{"compound": "ordered WSe0.5Te1.5", "space_group": "Pm", "method": "r²SCAN+rVV10", "remark": "doubtful: it includes the strain energy of another functional's geometry", "E_form [eV atom⁻¹]": -0.20}
{"compound": "YScInN3", "space_group": "Cm", "method": "PET-OMat-S (machine-learned potential)", "remark": "without LO-TO splitting", "ω_max(Γ) [cm^-1]": 585}
{"compound": "ordered Hf0.5Zr0.25Ti0.25O2", "space_group": "Cm", "system": "-3% biaxial strain in (010), no Poisson relaxation", "method": "DFT (r2SCAN)", "reciprocal of the direction-averaged inverse hole effective mass [m0]": 2.486, "strain-induced change in total energy [meV atom⁻¹]": 37.70, "mean biaxial stress (tension positive) [GPa]": -15.71}
{"compound": "SrPbF4", "space_group": "P4/nmm", "method": "AM05", "remark": "doubtful: it includes the strain energy of another functional's geometry", "E_form [eV atom⁻¹]": -2.95}
{"compound": "SnCrO5", "space_group": "Pm", "method": "DFT (PBEsol)", "remark": "doubtful", "effective mass of electrons [m0]": 0.84}
{"compound": "manganese zinc titanium oxide MnZnTi2O6", "space_group": "R3", "method": "rigid-ion Morse (force field)", "remark": "without LO-TO splitting", "ω_max(Γ) [cm^-1]": 790}
{"compound": "Li4Sb3Br3", "space_group": "Cm", "method": "DFT (PBEsol)", "average first-shell bond length around the Li site [angstrom]": 3.279}
{"compound": "Pb2SbBr", "space_group": "P3m1", "method": "DFT (r2SCAN)", "E_form [eV atom⁻¹]": -0.45}